Relaxed structures from a DFT study of P on In's site near the interface of Al2O3 on In-terminated InP(001)

They can include metastable forms and reference structures, such as a clean host or a free molecule. Learned potentials proposed many of the starting structures, and made any amorphous part.

A periodic cell (Al58H2In55O98P49, charge -1, net moment 1 μB), relaxed in r2SCAN:
262
Lattice="11.8136 0 0 0 11.8136 0 0.3338 0.4991 31.6408" pbc="T T T"
In 6.438 5.71 0.006
In 0.487 0.12 0.083
In 8.965 3.034 0.148
O 7.872 10.831 0.114
In 2.74 3.297 0.241
In 11.48 6.284 0.172
In 6.044 0.024 0.432
In 8.905 9.214 0.927
In 2.922 9.072 1.005
P 4.497 4.751 1.543
P 7.389 1.765 1.703
P 10.265 4.621 1.689
P 1.5 1.709 1.823
P 1.335 7.399 1.841
P 7.286 7.476 1.77
P 10.624 10.767 1.869
P 4.518 10.638 2.047
In 5.862 3.262 3.147
In 8.942 0.295 3.22
In 11.78 3.177 3.218
In 3.034 6.057 3.225
In 8.815 6.056 3.247
In 11.836 9.092 3.329
In 2.914 0.317 3.4
In 5.95 8.989 3.375
P 4.485 1.775 4.729
P 1.516 4.606 4.692
P 7.357 4.61 4.742
P 10.344 7.53 4.69
P 7.478 10.56 4.693
P 10.326 1.757 4.786
P 4.393 7.577 4.777
P 1.491 10.556 4.824
In 5.963 0.241 6.168
In 2.963 3.17 6.239
In 5.912 6.101 6.221
In 11.857 6.098 6.188
In 8.906 9.031 6.176
In 11.768 0.222 6.278
In 8.827 3.169 6.292
In 2.971 9.09 6.276
P 7.378 1.642 7.741
P 1.481 1.704 7.714
P 10.384 4.642 7.699
P 4.437 4.655 7.702
P 1.491 7.592 7.696
P 7.408 7.592 7.661
P 10.294 10.479 7.728
P 4.485 10.585 7.673
P 8.761 11.807 8.889
In 8.917 6.148 9.149
In 5.965 9.101 9.133
In 2.996 0.237 9.162
In 5.958 3.207 9.155
In 2.998 6.15 9.16
In 11.861 9.089 9.18
In 11.811 3.15 9.253
P 7.55 10.618 10.462
P 4.479 1.732 10.629
P 10.331 1.654 10.649
P 1.52 4.697 10.641
P 7.457 4.678 10.639
P 4.504 7.613 10.632
P 1.497 10.601 10.649
P 10.402 7.6 10.655
In 6.092 0.307 12.008
In 11.856 0.321 12.142
In 3.004 3.228 12.092
In 9.022 3.234 12.083
In 6.015 6.168 12.128
In 2.99 9.093 12.052
In 8.95 9.143 12.069
In 11.884 6.148 12.164
P 4.546 10.582 13.403
P 7.499 1.803 13.549
P 1.546 1.8 13.613
P 4.508 4.678 13.576
P 7.529 7.633 13.61
P 1.544 7.667 13.623
P 10.38 10.584 13.608
P 10.419 4.685 13.669
In 3.101 0.255 14.869
In 6.012 9.194 14.934
In 8.927 0.314 15.047
In 3.023 6.137 15.038
In 5.969 3.191 15.053
In 11.784 9.056 15.109
In 11.864 3.207 15.173
In 8.966 6.124 15.168
P 1.453 10.764 16.344
P 4.664 1.488 16.448
P 4.632 7.612 16.425
P 7.291 10.784 16.459
P 7.445 4.594 16.632
P 1.586 4.718 16.593
P 10.416 1.658 16.656
P 10.509 7.481 16.749
In 2.982 9.132 17.438
In 8.825 9.143 17.537
In 3.048 2.936 17.638
In 6.33 6.446 17.951
In 0.339 0.427 18.164
In 8.847 2.998 18.159
In 6.045 0.36 18.441
In 0.48 6.172 18.448
O 1.503 7.96 18.359
O 7.307 8.117 18.602
O 1.507 2.03 18.776
O 7.773 1.411 19.144
O 4.426 3.312 19.153
H 9.6 4.06 19.302
O 2.658 10.16 19.306
O 8.602 10.254 19.365
O 3.341 5.981 19.668
Al 1.3 9.008 19.739
O 4.304 0.677 19.756
O 5.609 10.238 19.811
O 0.672 4.595 19.906
Al 7.121 9.3 19.916
Al 4.571 4.821 19.988
O 6.043 5.829 19.961
O 11.402 9.343 19.99
O 11.523 11.789 20.098
Al 1.093 2.916 20.228
Al 10.081 10.661 20.321
Al 3.959 10.842 20.318
O 11.7 6.945 20.629
Al 4.349 2.228 20.734
Al 7.933 1.417 20.951
O 11.382 2.466 21.005
O 6.219 2.173 21.123
Al 3.043 6.799 21.141
O 2.236 8.325 21.096
O 2.563 2.924 21.223
O 9.5 0.453 21.336
Al 0.401 5.49 21.391
O 7.125 8.235 21.384
Al 6.161 6.715 21.532
Al 10.935 8.337 21.494
O 4.717 4.014 21.581
O 9.541 9.551 21.61
O 8.496 3.058 21.701
Al 11.344 0.794 21.791
O 3.155 10.64 21.99
Al 10.223 3.251 22.131
Al 6.654 3.672 22.121
O 2.068 5.639 22.134
O 4.497 6.899 22.137
O 7.267 11.948 22.131
O 4.236 1.172 22.34
O 10.878 4.883 22.398
O 1.206 0.896 22.546
Al 3.024 4.063 22.584
O 6.874 5.438 22.551
O 9.824 7.384 22.63
Al 2.127 9.248 22.624
Al 8.434 8.568 22.676
O 0.307 9.053 22.677
Al 5.913 1.064 22.799
Al 8.913 11.513 23.005
Al 2.821 12.127 22.992
O 10.809 11.464 23.215
O 10.931 2.296 23.451
O 6.446 2.672 23.571
Al 10.19 6.014 23.645
O 1.567 3.711 23.761
O 2.845 8.092 23.787
O 4.103 4.73 23.873
O 8.499 9.981 23.86
Al 0.986 2.026 23.956
Al 3.774 6.548 23.973
O 7.569 7.702 24.02
Al 11.731 10.216 23.98
O 8.765 1.11 24.152
O 1.746 10.324 24.24
Al 7.159 6.017 24.25
O 8.872 5.189 24.447
O 2.743 1.214 24.543
O 6.089 0.424 24.575
O 11.665 6.348 24.594
Al 7.262 1.732 24.798
Al 1.129 5.089 24.866
O 5.275 6.842 24.85
Al 10.231 1.63 25.098
Al 2.357 8.962 25.253
Al 8.13 8.951 25.288
O 12.017 1.41 25.413
Al 4.986 4.517 25.384
O 6.721 4.752 25.418
O 2.562 5.942 25.383
O 10.95 9.555 25.41
O 6.318 9.561 25.577
O 9.401 7.583 25.759
Al 8.453 4.124 25.898
Al 11.318 7.753 25.875
O 10.151 3.311 25.978
Al 5.369 8.159 26.049
Al 6.036 11.236 26.047
Al 3.646 1.371 26.062
O 4.57 2.934 26.128
O 7.761 2.493 26.246
O 0.997 4.262 26.448
O 1.2 8.303 26.383
O 3.689 8.735 26.365
O 9.683 0.458 26.488
O 4.52 11.787 26.737
O 8.545 9.719 26.894
Al 10.224 10.511 26.884
Al 0.715 0.958 26.997
O 4.461 5.302 26.999
Al 2.58 5.069 27.141
Al 11.368 3.576 27.242
O 11.058 6.519 27.199
Al 9.293 6.634 27.24
O 6.527 7.444 27.238
O 12.028 11.156 27.238
O 2.353 1.422 27.31
O 8.606 5.04 27.44
O 6.893 12.076 27.399
Al 8.379 1.28 27.592
Al 2.561 8.067 27.75
Al 4.78 3.621 27.892
O 11.5 1.977 28.041
O 1.89 6.406 28.107
Al 5.522 6.311 28.259
Al 7.622 8.854 28.251
O 3.04 3.776 28.367
O 10.775 9.413 28.416
O 4.12 7.522 28.538
Al 5.352 12.136 28.532
O 4.855 2.048 28.618
O 6.123 4.611 28.638
Al 12.051 6.119 28.565
O 6.045 9.675 28.611
O 8.808 7.467 28.659
O 8.524 2.668 28.758
O 11.638 4.414 28.821
Al 0.379 10.346 28.772
Al 3.036 1.903 28.945
Al 7.852 4.248 28.911
O 1.971 9.504 28.853
O 9.186 12.117 29.036
O 3.655 11.925 29.335
Al 10.64 1.205 29.42
Al 5.141 8.54 29.566
Al 9.977 8.393 29.68
O 11.443 7.104 29.809
O 8.44 9.538 29.756
O 6.098 7.082 29.918
O 11.77 11.691 29.896
Al 2.992 10.484 29.975
Al 8.021 11.204 30.002
O 6.419 12.011 30.015
O 1.707 2.137 30.138
Al 0.541 3.48 30.18
O 8.098 4.829 30.611
O 10.885 2.467 30.722
O 4.144 9.355 30.713
H 4.246 2.966 30.879
O 1.261 4.732 31.188
O 10.341 8.435 31.431
O 2.085 10.819 31.433

A periodic cell (Al58H2In55O98P49), relaxed in r2SCAN:
262
Lattice="11.8136 0 0 0 11.8136 0 0.3338 0.4991 31.6408" pbc="T T T"
In 6.452 5.736 0.007
In 0.503 0.15 0.074
O 7.87 10.856 0.117
In 8.977 3.07 0.157
In 2.745 3.317 0.231
In 11.483 6.317 0.174
In 6.045 0.058 0.43
In 8.912 9.245 0.92
In 2.926 9.102 1.009
P 4.499 4.784 1.536
P 7.398 1.795 1.704
P 10.264 4.68 1.715
P 1.521 1.73 1.836
P 7.299 7.512 1.784
P 1.331 7.436 1.857
P 10.635 10.798 1.86
P 4.52 10.671 2.058
In 5.872 3.306 3.134
In 8.96 0.326 3.209
In 11.795 3.217 3.194
In 3.047 6.095 3.216
In 8.833 6.136 3.29
In 11.841 9.141 3.334
In 2.933 0.35 3.427
In 5.966 9.033 3.381
P 4.525 1.809 4.739
P 1.52 4.649 4.684
P 7.356 4.663 4.736
P 7.471 10.631 4.702
P 10.316 1.827 4.763
P 4.398 7.621 4.776
P 10.339 7.652 4.775
P 1.482 10.594 4.862
In 11.774 0.339 6.239
In 6.059 0.373 6.232
In 2.997 3.224 6.203
In 5.914 6.146 6.211
In 11.866 6.138 6.175
In 8.859 9.163 6.247
In 8.748 3.159 6.283
In 2.997 9.129 6.285
P 10.358 4.661 7.638
P 1.553 1.709 7.686
P 4.469 4.668 7.698
P 1.528 7.594 7.693
P 7.439 7.608 7.679
P 4.532 10.633 7.653
P 7.589 1.564 7.843
P 10.32 10.653 7.857
In 6.023 3.126 9.029
In 11.815 3.153 9.086
In 6.005 9.147 9.097
In 3.035 0.225 9.171
In 3.011 6.129 9.17
In 8.946 6.141 9.156
In 11.887 9.066 9.178
P 9.695 11.27 9.932
P 10.331 1.53 10.565
P 4.506 1.751 10.596
P 1.481 4.635 10.615
P 7.427 4.658 10.576
P 4.551 7.622 10.614
P 1.545 10.565 10.637
P 7.617 10.651 10.554
P 10.413 7.588 10.661
In 6.046 0.33 12.034
In 8.881 3.169 12.026
In 3.005 3.197 12.065
In 6.009 6.128 12.11
In 11.874 6.107 12.149
In 3.011 9.049 12.053
In 8.93 9.052 12.133
In 11.893 0.195 12.172
P 4.559 10.541 13.402
P 1.54 1.766 13.582
P 7.487 1.753 13.583
P 4.494 4.649 13.557
P 10.405 4.568 13.581
P 7.509 7.548 13.639
P 1.542 7.621 13.607
P 10.373 10.526 13.634
In 3.098 12.037 14.862
In 3.02 6.105 15.037
In 6.018 9.153 14.953
In 8.945 0.27 15.077
In 5.947 3.175 15.062
In 8.976 6.026 15.144
In 11.799 9.005 15.125
In 11.861 3.161 15.166
P 1.46 10.732 16.337
P 4.653 1.46 16.44
P 4.626 7.575 16.427
P 7.296 10.748 16.464
P 7.443 4.553 16.632
P 1.575 4.686 16.577
P 10.425 1.627 16.664
P 10.506 7.414 16.724
In 2.99 9.106 17.449
In 8.833 9.094 17.537
In 3.043 2.912 17.644
In 6.333 6.415 17.954
In 0.355 0.395 18.177
In 8.849 2.965 18.17
O 1.488 7.947 18.343
In 6.039 0.332 18.456
In 0.492 6.146 18.456
O 7.301 8.094 18.594
O 1.502 2.013 18.776
O 7.767 1.386 19.141
O 4.422 3.301 19.146
H 9.604 4.051 19.284
O 2.651 10.145 19.298
O 8.603 10.23 19.347
O 4.296 0.666 19.749
O 3.329 5.971 19.659
Al 1.288 8.988 19.734
O 5.608 10.231 19.794
O 0.667 4.577 19.904
Al 7.12 9.283 19.91
Al 4.558 4.809 19.988
O 6.034 5.812 19.956
O 11.39 9.328 19.972
O 11.521 11.773 20.099
Al 1.088 2.899 20.233
Al 10.074 10.65 20.319
Al 3.95 10.831 20.317
O 11.701 6.932 20.619
Al 4.345 2.216 20.739
Al 7.925 1.406 20.954
O 11.373 2.454 21
O 6.213 2.164 21.116
Al 3.038 6.787 21.138
O 2.231 8.313 21.087
O 2.56 2.913 21.222
O 9.492 0.439 21.328
Al 0.397 5.478 21.391
O 7.119 8.223 21.376
Al 6.156 6.704 21.53
Al 10.928 8.324 21.488
O 4.71 4.002 21.578
O 9.533 9.535 21.599
O 8.492 3.048 21.692
Al 11.337 0.787 21.798
O 3.149 10.629 21.981
Al 10.217 3.243 22.131
Al 6.65 3.663 22.118
O 2.063 5.628 22.128
O 4.493 6.891 22.129
O 7.26 11.94 22.133
O 4.232 1.154 22.338
O 10.874 4.875 22.395
O 1.203 0.889 22.547
O 6.87 5.428 22.546
Al 3.02 4.055 22.588
O 9.821 7.374 22.624
Al 2.121 9.238 22.616
Al 8.43 8.559 22.674
O 0.301 9.048 22.666
Al 5.907 1.053 22.81
Al 8.907 11.51 23.009
Al 2.814 12.111 22.999
O 10.801 11.455 23.209
O 10.927 2.285 23.445
O 6.443 2.664 23.567
Al 10.189 6.008 23.645
O 1.562 3.707 23.762
O 2.839 8.086 23.781
O 4.1 4.727 23.87
O 8.498 9.973 23.854
Al 0.987 2.02 23.958
Al 3.769 6.544 23.973
O 7.562 7.697 24.016
Al 11.728 10.211 23.973
O 8.761 1.108 24.154
Al 7.159 6.011 24.246
O 1.746 10.322 24.227
O 8.869 5.185 24.443
O 2.741 1.211 24.544
O 6.088 0.422 24.582
O 11.663 6.345 24.593
Al 7.259 1.733 24.802
Al 1.127 5.086 24.869
O 5.269 6.837 24.851
Al 10.227 1.634 25.102
Al 2.357 8.962 25.248
Al 8.127 8.951 25.287
O 12.014 1.415 25.415
Al 4.98 4.53 25.388
O 6.718 4.752 25.418
O 2.562 5.94 25.383
O 10.95 9.557 25.409
O 6.316 9.562 25.577
O 9.397 7.585 25.755
Al 8.451 4.128 25.9
Al 11.317 7.756 25.872
O 10.15 3.317 25.979
Al 5.367 8.159 26.046
Al 3.643 1.379 26.065
O 4.562 2.945 26.133
Al 6.035 11.236 26.056
O 7.76 2.496 26.249
O 1.199 8.307 26.379
O 3.688 8.737 26.362
O 9.681 0.464 26.492
O 0.995 4.267 26.454
O 4.519 11.797 26.743
O 8.544 9.723 26.893
Al 10.224 10.517 26.883
Al 0.71 0.968 27.002
O 4.459 5.312 27.007
Al 2.578 5.076 27.146
Al 11.363 3.587 27.246
O 11.055 6.531 27.201
Al 9.289 6.645 27.241
O 6.523 7.453 27.242
O 12.027 11.165 27.238
O 2.349 1.433 27.313
O 8.604 5.049 27.44
O 6.892 12.082 27.407
Al 8.378 1.288 27.596
Al 2.559 8.077 27.75
Al 4.779 3.632 27.897
O 11.499 1.99 28.049
O 1.889 6.416 28.109
Al 5.519 6.322 28.265
Al 7.619 8.864 28.252
O 3.038 3.785 28.377
O 10.772 9.429 28.421
O 4.118 7.535 28.546
Al 5.348 12.146 28.534
O 4.854 2.059 28.624
O 6.123 4.622 28.647
Al 12.049 6.133 28.565
O 6.043 9.69 28.615
O 8.807 7.48 28.66
O 8.532 2.681 28.762
O 11.636 4.429 28.825
Al 0.376 10.363 28.775
Al 3.034 1.913 28.945
Al 7.854 4.26 28.913
O 1.967 9.515 28.857
O 9.182 12.129 29.043
O 3.65 11.937 29.339
Al 10.631 1.226 29.426
Al 5.138 8.555 29.57
Al 9.975 8.408 29.68
O 11.441 7.118 29.812
O 8.435 9.549 29.763
O 6.099 7.1 29.925
O 11.769 11.713 29.9
Al 2.989 10.496 29.975
Al 8.014 11.217 30.003
O 6.411 12.024 30.022
O 1.714 2.157 30.153
Al 0.543 3.5 30.182
O 8.107 4.85 30.615
O 10.887 2.491 30.734
O 4.142 9.37 30.722
H 4.267 2.985 30.892
O 1.258 4.748 31.201
O 10.344 8.458 31.432
O 2.086 10.838 31.436

A periodic cell (Al58H2In55O98P49), relaxed in r2SCAN:
262
Lattice="11.8136 0 0 0 11.8136 0 0.3338 0.4991 31.6408" pbc="T T T"
In 6.468 5.709 0.006
In 0.527 0.126 0.081
In 8.997 3.044 0.144
O 7.899 10.83 0.115
In 2.774 3.296 0.229
In 11.507 6.289 0.169
In 6.074 0.03 0.428
In 8.939 9.219 0.924
In 2.959 9.081 1.008
P 4.541 4.738 1.559
P 7.423 1.771 1.698
P 10.301 4.628 1.702
P 1.583 1.699 1.841
P 1.376 7.395 1.834
P 7.34 7.46 1.788
P 10.661 10.778 1.864
P 4.574 10.631 2.052
In 8.974 0.309 3.204
In 11.838 3.174 3.191
In 5.918 3.262 3.159
In 3.079 6.061 3.216
In 8.866 6.058 3.284
In 0.071 9.098 3.307
In 3.016 0.326 3.426
In 6.008 8.983 3.377
P 1.566 4.603 4.682
P 10.383 7.574 4.708
P 7.554 10.544 4.691
P 10.405 1.736 4.76
P 4.606 1.767 4.803
P 7.404 4.59 4.794
P 4.446 7.571 4.777
P 1.567 10.55 4.791
In 0.105 6.129 6.146
In 6.067 0.161 6.205
In 3.01 3.175 6.228
In 5.966 6.129 6.239
In 9.062 9.148 6.246
In 11.783 0.125 6.251
In 8.957 3.157 6.263
In 3.015 9.082 6.255
P 1.502 1.68 7.648
P 7.466 7.66 7.639
P 4.454 4.682 7.702
P 10.389 4.718 7.671
P 1.511 7.616 7.687
P 4.486 10.611 7.685
P 10.228 10.723 7.817
P 7.506 1.644 7.857
In 11.782 9.171 9.022
In 11.817 3.16 9.079
In 6.009 9.155 9.094
In 2.983 0.269 9.169
In 5.928 3.226 9.182
In 2.985 6.163 9.165
In 8.904 6.197 9.154
P 8.146 1.023 9.927
P 10.228 1.641 10.552
P 4.443 1.751 10.649
P 1.448 4.674 10.611
P 7.43 4.723 10.628
P 4.517 7.664 10.609
P 10.416 7.655 10.607
P 1.476 10.569 10.582
P 7.516 10.759 10.556
In 2.948 9.088 12.03
In 5.955 0.308 12.123
In 2.945 3.237 12.08
In 8.914 3.262 12.106
In 5.97 6.192 12.124
In 11.841 6.171 12.127
In 8.961 9.147 12.051
In 11.801 11.99 12.089
P 1.41 1.795 13.523
P 4.426 10.568 13.461
P 7.443 1.81 13.583
P 4.457 4.688 13.558
P 10.385 4.694 13.633
P 1.507 7.66 13.602
P 7.485 7.675 13.58
P 10.322 10.583 13.634
In 2.972 0.283 14.864
In 2.986 6.144 15.037
In 5.964 9.208 14.95
In 8.887 0.343 15.081
In 5.907 3.213 15.07
In 8.923 6.138 15.142
In 11.757 9.043 15.11
In 11.813 3.217 15.168
P 4.596 1.484 16.417
P 4.6 7.609 16.425
P 1.393 10.759 16.357
P 7.26 10.787 16.465
P 7.41 4.613 16.617
P 1.552 4.714 16.581
P 10.39 1.674 16.668
P 10.475 7.473 16.731
In 2.958 9.14 17.435
In 8.802 9.141 17.54
In 3.023 2.943 17.65
In 6.301 6.453 17.962
In 0.309 0.431 18.182
In 8.81 3.013 18.167
O 1.477 7.962 18.343
In 6.016 0.357 18.447
In 0.471 6.167 18.464
O 7.282 8.124 18.599
O 1.485 2.03 18.775
O 7.75 1.412 19.136
O 4.418 3.309 19.146
H 9.558 4.093 19.292
O 2.647 10.155 19.299
O 8.592 10.254 19.359
O 4.285 0.676 19.745
O 3.33 5.976 19.661
Al 1.286 9.002 19.736
O 5.599 10.245 19.807
O 0.662 4.587 19.906
Al 7.109 9.303 19.924
Al 4.559 4.815 19.991
O 6.032 5.824 19.96
O 11.388 9.337 19.981
O 11.513 11.784 20.107
Al 1.08 2.909 20.237
Al 10.07 10.658 20.326
Al 3.944 10.84 20.319
O 11.692 6.936 20.616
Al 4.339 2.222 20.739
Al 7.919 1.41 20.951
O 11.365 2.462 21.001
O 6.208 2.166 21.12
Al 3.036 6.791 21.14
O 2.227 8.316 21.087
O 2.555 2.918 21.222
O 9.486 0.446 21.334
Al 0.392 5.484 21.394
O 7.114 8.23 21.384
Al 6.154 6.709 21.536
Al 10.925 8.329 21.49
O 4.707 4.006 21.579
O 9.528 9.539 21.602
O 8.486 3.051 21.696
Al 11.331 0.797 21.807
O 3.144 10.63 21.982
Al 10.212 3.248 22.135
Al 6.647 3.664 22.123
O 2.059 5.631 22.13
O 4.49 6.891 22.134
O 7.255 11.94 22.131
O 4.228 1.154 22.335
O 10.871 4.878 22.4
O 1.201 0.891 22.547
O 6.867 5.43 22.55
Al 3.017 4.058 22.587
O 9.821 7.377 22.626
Al 2.12 9.237 22.619
Al 8.428 8.56 22.678
O 0.3 9.047 22.668
Al 5.903 1.053 22.808
Al 8.902 11.509 23.01
Al 2.812 12.111 22.997
O 10.798 11.454 23.212
O 10.926 2.28 23.442
O 6.438 2.662 23.571
Al 10.188 6.012 23.65
O 1.562 3.706 23.762
O 2.84 8.084 23.783
O 4.101 4.723 23.872
O 8.497 9.973 23.859
Al 0.99 2.02 23.959
Al 3.772 6.541 23.978
O 7.569 7.693 24.021
Al 11.727 10.209 23.975
O 8.758 1.107 24.154
O 1.746 10.318 24.231
Al 7.158 6.008 24.251
O 8.871 5.18 24.445
O 2.744 1.205 24.544
O 6.086 0.417 24.58
O 11.668 6.343 24.593
Al 7.256 1.729 24.804
Al 1.129 5.084 24.871
O 5.276 6.835 24.85
Al 10.229 1.623 25.099
Al 8.135 8.943 25.29
Al 2.36 8.958 25.251
O 12.017 1.407 25.413
Al 4.987 4.509 25.384
O 6.722 4.742 25.417
O 2.565 5.936 25.385
O 10.954 9.549 25.409
O 6.325 9.553 25.581
O 9.406 7.574 25.756
Al 8.456 4.118 25.899
Al 11.324 7.749 25.875
O 10.156 3.305 25.978
Al 3.652 1.362 26.063
O 4.573 2.926 26.129
Al 5.375 8.151 26.05
Al 6.043 11.227 26.053
O 7.764 2.487 26.252
O 1.205 8.3 26.384
O 3.694 8.729 26.361
O 9.688 0.452 26.487
O 1.001 4.257 26.452
O 4.528 11.782 26.744
O 8.555 9.711 26.897
Al 10.232 10.506 26.885
Al 0.72 0.953 26.996
O 4.467 5.294 27.002
Al 2.587 5.062 27.144
Al 11.372 3.57 27.245
O 11.064 6.514 27.198
Al 9.299 6.628 27.239
O 6.535 7.437 27.24
O 12.034 11.151 27.238
O 2.359 1.414 27.311
O 8.612 5.034 27.439
O 6.903 12.069 27.402
Al 8.389 1.274 27.594
Al 2.57 8.062 27.748
Al 4.788 3.615 27.893
O 11.511 1.973 28.047
O 1.899 6.401 28.109
Al 5.53 6.303 28.259
Al 7.635 8.847 28.254
O 3.046 3.767 28.371
O 10.787 9.408 28.419
O 4.132 7.519 28.538
Al 5.364 12.131 28.535
O 4.866 2.043 28.622
O 6.133 4.604 28.642
Al 12.059 6.114 28.56
O 6.06 9.67 28.616
O 8.819 7.461 28.66
O 8.542 2.662 28.763
O 11.652 4.409 28.826
Al 0.391 10.344 28.772
Al 3.047 1.893 28.943
Al 7.863 4.241 28.911
O 1.982 9.499 28.857
O 9.203 12.109 29.037
O 3.667 11.919 29.34
Al 10.655 1.2 29.426
Al 5.154 8.534 29.566
Al 9.992 8.386 29.68
O 11.45 7.091 29.81
O 8.454 9.527 29.765
O 6.107 7.074 29.926
O 11.792 11.69 29.901
Al 3.005 10.477 29.976
Al 8.039 11.196 30.002
O 6.436 12.007 30.018
O 1.731 2.133 30.154
Al 0.564 3.478 30.18
O 8.122 4.828 30.611
O 10.91 2.465 30.731
O 4.161 9.351 30.716
H 4.292 2.99 30.867
O 1.284 4.722 31.201
O 10.373 8.44 31.431
O 2.111 10.816 31.442
